DFT results

Q: What does MEAM (force field) give for LiMg7 [P-6m2] (+1% biaxial strain in the (0001) plane)?
A: The E(ε) − E(0) is 0.913 meV/atom and the direction-averaged in-plane stress σip (positive for tension) is 0.629 GPa.

Task: estimate the DFT-PBE result for Sr2ZrTiO6 [Fm-3m] (on the lattice of Ba2ZrTiO6).
Answer: electron effective mass m* 0.66 mₑ

Q: What does HSE03 give for As2Ga2InSb [P3m1]?
A: The calculated energy band gap is 0.00 eV.

Task: estimate the DFT-PBEsol result for Al4PAs3 [Pmm2] (+3% biaxial strain in the (001) plane) (remark: doubtful).
Answer: average high-frequency dielectric constant 9.466 and zero-frequency electronic refractive index (directional average) 3.077